DFT results

compound  space group  theory  cell volume per atom [Å³/atom]
CrLuSSe  R3m, rhombohedral  r²SCAN  27.1